| crystal | symmetry | case | theory | remark | ΔH_f [eV per atom] |
|---|---|---|---|---|---|
| GaAlSb (Ga fraction 0.111) | #216 | random solid solution | r2SCAN+rVV10 | - | -0.23 |
| Hf2.5Sc2.5Ga3 | #193 | random solid solution | r²SCAN | The cell didn't keep the structure that is given, since the atoms of one kind of site moved 0.18 Å together, so its values are those of a distorted form | -0.54 |
| calcite-type FeBO3 | - | - | r2SCAN+U | - | -2.19 |
| CaMgBr4 | C2/m | - | r2SCAN+rVV10 | - | -1.99 |
| SnPt2Gd | #194 | - | r²SCAN | - | -1.03 |
| ZnSn(Sb0.375P0.625)2 | #122 | random solid solution | r2SCAN+rVV10 | - | -0.16 |
| La3Mg4Zn4 | Immm | - | r²SCAN | - | -0.24 |
| Ti4GeN2 | #63 | - | r²SCAN | - | -1.41 |
| Au0.254Ag0.746 | #225 | random solid solution | r²SCAN | - | -0.04 |
| TaPNCl7 | #14 | - | r2SCAN+rVV10 | - | -1.26 |
| TiC0.5N0.5 | #225 | random solid solution | r²SCAN | - | -1.50 |
| A-site-ordered perovskite Mn4Cu3YO12 | - | - | r2SCAN+U | - | -1.86 |